First-principles data

compound  case  method  remark  isotropic hyperfine coupling constant A_iso of the 69Ga nucleus with the most spin density, charge state +2 [MHz]
V_N near the Al0.5Ga0.5N/GaN(0001) interface, with the Al0.5Ga0.5N pseudomorphic  0.9 Å inside GaN from its N-polar (000-1) interface with Al0.5Ga0.5N (interface 2), bonded to 1 Al and 3 Ga  HSE06  one site in one model; this method missed its lab check  100.3
an O vacancy with added H near the interface of Al2SiO5 on GaN(0001)  0.8 Å into the amorphous Al2SiO5 from interface 1, the Ga face, (0001), of GaN against Al2SiO5  HSE06  one site in one model; the passivant doesn't stay bonded at the defect; this method missed its lab check  2259.0